DFT results

r²SCAN gives cubic thorium pyrophosphate a stabilization energy due to electron self-trapping of 1.72 eV, a self-trapped electron level depth of 2.98 eV and a depth of the self-trapped electron level on Th of 2.98 eV.